DFT results

We ran hybrid DFT (HSE06) on an O vacancy (charge +1; the missing O was bonded to 1 In and 2 Ga; nearest metals Ga at 1.8 Å, Ga at 2.0 Å, In at 2.3 Å, In at 3.3 Å and Ga at 3.5 Å) in amorphous In-Ga oxide (In:Ga = 1:2) (remark: not checked against measurements; a learned potential made the glass; it may ionize in a larger cell) and found that its ΔE vs. the mean of the q+1 and q−1 charge states (state q never stable if ΔE > 0) is 1.13 eV. When an O vacancy holding one H (charge 0; as H on metal; the missing O was bonded to 1 In, 1 Ga and 2 Zn; nearest metals Ga at 1.8 Å, Zn at 2.1 Å, In at 2.4 Å, Zn at 2.5 Å and Ga at 3.5 Å) in amorphous InGaZnO4 (cooled at 3 K/ps) is calculated with hybrid DFT (HSE06) (remark: not checked against measurements; a learned potential made the glass; it may ionize in a larger cell), the ΔE vs. the mean of the q+1 and q−1 charge states (state q never stable if ΔE > 0) is 0.85 eV. We ran hybrid DFT (HSE06) on an O vacancy (charge +1; the missing O was bonded to 1 In and 2 Ga; nearest metals In at 2.1 Å, Ga at 2.1 Å, Ga at 2.8 Å, Ga at 3.2 Å and Ga at 3.3 Å) in a-InGaZnO (In:Ga:Zn = 1:3:2) (remark: not checked against measurements; a learned potential made the glass; it may ionize in a larger cell) and found that its ΔE vs. the mean of the q+1 and q−1 charge states (state q never stable if ΔE > 0) is 0.18 eV. We ran hybrid DFT (HSE06) on an O vacancy (charge +1; the missing O was bonded to 1 In and 3 Zn; nearest metals Zn at 1.6 Å, In at 2.1 Å, Zn at 2.1 Å, Zn at 2.5 Å and Zn at 3.1 Å) in amorphous oxide of In and Zn in the atomic ratio 1:3 (remark: not checked against measurements; a learned potential made the glass; it may ionize in a larger cell) and found that its ΔE vs. the mean of the q+1 and q−1 charge states (state q never stable if ΔE > 0) is 0.09 eV. When an O vacancy (charge +1; the missing O was bonded to 1 In and 2 Ga; nearest metals Ga at 1.5 Å, Ga at 2.5 Å, In at 2.6 Å, In at 3.4 Å and Ga at 3.6 Å) in amorphous oxide of In and Ga in the atomic ratio 1:5 is calculated with hybrid DFT (HSE06) (remark: not checked against measurements; a learned potential made the glass), the ΔE vs. the mean of the q+1 and q−1 charge states (state q never stable if ΔE > 0) is 1.72 eV. We ran hybrid DFT (HSE06) on an O vacancy holding one H (charge 0; as H on metal; the missing O was bonded to 1 Ga and 3 Zn; nearest metals Ga at 1.8 Å, Zn at 1.9 Å, Zn at 2.4 Å, Zn at 2.7 Å and Ga at 2.9 Å) in amorphous In-Ga-Zn oxide (In:Ga:Zn = 1:3:6) (remark: not checked against measurements; a learned potential made the glass; it may ionize in a larger cell) and found that its ΔE vs. the mean of the q+1 and q−1 charge states (state q never stable if ΔE > 0) is 1.19 eV. When an O vacancy holding one H (charge 0; as H on metal; the missing O was bonded to 2 In, 1 Ga and 1 Zn; nearest metals Ga at 2.0 Å, In at 2.1 Å, In at 2.2 Å, Zn at 2.4 Å and In at 3.4 Å) in a-InGaZnO (In:Ga:Zn = 5:1:3) is calculated with hybrid DFT (HSE06) (remark: not checked against measurements; a learned potential made the glass), the ΔE vs. the mean of the q+1 and q−1 charge states (state q never stable if ΔE > 0) is 1.33 eV. We ran hybrid DFT (HSE06) on an O vacancy holding two H (charge +1; as two H on metals; the missing O was bonded to 1 Ga and 2 Zn; nearest metals Ga at 1.9 Å, Zn at 2.0 Å, Zn at 2.2 Å, Zn at 3.2 Å and Ga at 3.3 Å) in a-InGaZnO (In:Ga:Zn = 1:1:2) (remark: not checked against measurements; a learned potential made the glass; the structure isn't a minimum in HSE06) and found that its ΔE vs. the mean of the q+1 and q−1 charge states (state q never stable if ΔE > 0) is 2.52 eV. When an O vacancy (charge +1; the missing O was bonded to 1 In, 1 Ga and 1 Zn; nearest metals In at 1.9 Å, Zn at 2.2 Å, Ga at 2.8 Å, Zn at 3.1 Å and Zn at 3.3 Å) in amorphous In-Ga-Zn oxide (In:Ga:Zn = 1:1:4) is calculated with hybrid DFT (HSE06) (remark: not checked against measurements; a learned potential made the glass; it may ionize in a larger cell), the ΔE vs. the mean of the q+1 and q−1 charge states (state q never stable if ΔE > 0) is 0.34 eV. When an O vacancy holding one H (charge 0; as H on metal; the missing O was bonded to 2 In and 1 Ga; nearest metals In at 2.0 Å, In at 2.1 Å, In at 3.4 Å, In at 3.5 Å and In at 3.7 Å) in amorphous In-Ga oxide (In:Ga = 3:1) is calculated with hybrid DFT (HSE06) (remark: not checked against measurements; a learned potential made the glass), the ΔE vs. the mean of the q+1 and q−1 charge states (state q never stable if ΔE > 0) is 1.31 eV. We ran hybrid DFT (HSE06) on an O vacancy (charge +1; the missing O was bonded to 3 Ga; nearest metals Ga at 1.6 Å, Ga at 1.8 Å, Ga at 1.9 Å, Ga at 3.3 Å and Zn at 3.5 Å) in amorphous oxide of Ga and Zn in the atomic ratio 2:1 (remark: not checked against measurements; a learned potential made the glass; it may ionize in a larger cell) and found that its ΔE vs. the mean of the q+1 and q−1 charge states (state q never stable if ΔE > 0) is 0.72 eV. We ran hybrid DFT (HSE06) on an O vacancy (charge +1; the missing O was bonded to 1 In and 2 Zn; nearest metals Zn at 1.9 Å, Zn at 1.9 Å, In at 2.1 Å, Zn at 3.3 Å and Zn at 3.4 Å) in amorphous oxide of In and Zn in the atomic ratio 1:2 (remark: not checked against measurements; a learned potential made the glass) and found that its ΔE vs. the mean of the q+1 and q−1 charge states (state q never stable if ΔE > 0) is 1.00 eV. When an O vacancy (charge +1; the missing O was bonded to 2 Ga and 1 Zn; nearest metals Ga at 1.6 Å, Zn at 2.0 Å, Ga at 2.5 Å, Ga at 2.8 Å and Ga at 3.2 Å) in amorphous oxide of Ga and Zn in the atomic ratio 5:1 is calculated with hybrid DFT (HSE06) (remark: not checked against measurements; a learned potential made the glass), the ΔE vs. the mean of the q+1 and q−1 charge states (state q never stable if ΔE > 0) is 0.79 eV. We ran hybrid DFT (HSE06) on an O vacancy (charge +1; the missing O was bonded to 1 In and 2 Ga; nearest metals Ga at 1.7 Å, In at 2.2 Å, Ga at 2.7 Å, In at 3.4 Å and Ga at 3.4 Å) in amorphous In-Ga-Zn oxide (In:Ga:Zn = 1:4:1) (remark: not checked against measurements; a learned potential made the glass) and found that its ΔE vs. the mean of the q+1 and q−1 charge states (state q never stable if ΔE > 0) is 0.68 eV. When an O vacancy (charge +1; the missing O was bonded to 1 In, 1 Ga and 2 Zn; nearest metals Ga at 2.0 Å, Zn at 2.1 Å, Zn at 2.3 Å, In at 2.6 Å and Ga at 3.3 Å) in a-InGaZnO (In:Ga:Zn = 3:1:2) is calculated with hybrid DFT (HSE06) (remark: not checked against measurements; a learned potential made the glass), the ΔE vs. the mean of the q+1 and q−1 charge states (state q never stable if ΔE > 0) is 1.03 eV. When an O vacancy holding one H (charge 0; as H on metal; the missing O was bonded to 1 In and 2 Zn; nearest metals In at 1.7 Å, Zn at 2.2 Å, Zn at 2.5 Å, Zn at 2.6 Å and Zn at 3.1 Å) in amorphous oxide of In and Zn in the atomic ratio 1:5 is calculated with hybrid DFT (HSE06) (remark: not checked against measurements; a learned potential made the glass), the ΔE vs. the mean of the q+1 and q−1 charge states (state q never stable if ΔE > 0) is 0.40 eV. When an O vacancy holding two H (charge +1; as two H on metals; the missing O was bonded to 3 In; nearest metals In at 2.1 Å, In at 2.1 Å, In at 2.2 Å, Zn at 3.3 Å and Zn at 3.4 Å) in amorphous oxide of In and Zn in the atomic ratio 5:1 is calculated with hybrid DFT (HSE06) (remark: not checked against measurements; a learned potential made the glass; the structure isn't a minimum in HSE06), the ΔE vs. the mean of the q+1 and q−1 charge states (state q never stable if ΔE > 0) is 2.23 eV. We ran hybrid DFT (HSE06) on an O vacancy (charge +1; the missing O was bonded to 2 In and 2 Zn; nearest metals In at 1.9 Å, Zn at 2.1 Å, In at 2.4 Å, Zn at 2.5 Å and Zn at 3.5 Å) in a-InGaZnO (In:Ga:Zn = 2:1:3) (remark: not checked against measurements; a learned potential made the glass) and found that its ΔE vs. the mean of the q+1 and q−1 charge states (state q never stable if ΔE > 0) is 0.16 eV. When an O vacancy holding one H (charge 0; as H on metal; the missing O was bonded to 3 Ga; nearest metals Ga at 1.7 Å, Ga at 1.9 Å, Ga at 2.5 Å, Ga at 3.3 Å and Ga at 3.3 Å) in Ga$_{2}$O$_{3}$ (amorphous) is calculated with hybrid DFT (HSE06) (remark: not checked against measurements; a learned potential made the glass), the ΔE vs. the mean of the q+1 and q−1 charge states (state q never stable if ΔE > 0) is 0.65 eV. We ran hybrid DFT (HSE06) on an O vacancy (charge +1; the missing O was bonded to 2 In and 1 Ga; nearest metals Ga at 1.8 Å, In at 2.5 Å, In at 2.5 Å, Zn at 2.9 Å and Ga at 3.0 Å) in a-InGaZnO (In:Ga:Zn = 2:3:1) (remark: not checked against measurements; a learned potential made the glass; it may ionize in a larger cell) and found that its ΔE vs. the mean of the q+1 and q−1 charge states (state q never stable if ΔE > 0) is 0.56 eV. When an O vacancy holding one H (charge 0; as H on metal; the missing O was bonded to 2 Ga and 2 Zn; nearest metals Ga at 1.8 Å, Zn at 2.6 Å, Zn at 2.8 Å, Zn at 3.3 Å and Ga at 3.4 Å) in amorphous Ga-Zn oxide (Ga:Zn = 1:2) is calculated with hybrid DFT (HSE06) (remark: not checked against measurements; a learned potential made the glass), the ΔE vs. the mean of the q+1 and q−1 charge states (state q never stable if ΔE > 0) is 1.07 eV. We ran hybrid DFT (HSE06) on an O vacancy (charge +1; the missing O was bonded to 1 In, 1 Ga and 1 Zn; nearest metals Ga at 1.8 Å, Zn at 1.9 Å, In at 2.4 Å, Zn at 3.3 Å and Zn at 3.4 Å) in a-InGaZnO (In:Ga:Zn = 2:1:2) (remark: not checked against measurements; a learned potential made the glass) and found that its ΔE vs. the mean of the q+1 and q−1 charge states (state q never stable if ΔE > 0) is 1.23 eV. When an O vacancy holding one H (charge 0; as H on metal; the missing O was bonded to 2 In and 1 Ga; nearest metals Ga at 1.9 Å, In at 2.0 Å, In at 2.3 Å, Ga at 3.3 Å and Zn at 3.4 Å) in a-InGaZnO (In:Ga:Zn = 3:2:1) is calculated with hybrid DFT (HSE06) (remark: not checked against measurements; a learned potential made the glass; it may ionize in a larger cell), the ΔE vs. the mean of the q+1 and q−1 charge states (state q never stable if ΔE > 0) is 1.21 eV. When an O vacancy holding one H (charge 0; as H on metal; the missing O was bonded to 3 In; nearest metals In at 2.1 Å, In at 2.1 Å, In at 3.1 Å, In at 3.7 Å and Ga at 3.7 Å) in a-InGaZnO (In:Ga:Zn = 10:1:1) is calculated with hybrid DFT (HSE06) (remark: not checked against measurements; a learned potential made the glass; it may ionize in a larger cell), the ΔE vs. the mean of the q+1 and q−1 charge states (state q never stable if ΔE > 0) is 0.39 eV.